Calculated properties

PBEsol+DMFT gives bromine substituting for boron in AlB2-type MoB2 (1 in every 16 substituted) a largest paramagnetic-state d-shell local moment at long times of 0.142 μB and a maximum instantaneous local moment of a d shell of 1.778 μB.
HSE predicts that bromine substituting for oxygen in barium copper oxide (BaCu2O2) (I4_1/amd) (1 in every 12 substituted) (remark: doubtful: a missing or small moment may come from starting with too little spin, or none) has a computed maximum gap around the Fermi energy of 2.236 eV, a computed occupied-unoccupied gap of 0.000 eV, a total spin magnetic moment of the cell of 0.000 μB and a largest atomic spin magnetic moment of 0.000 μB.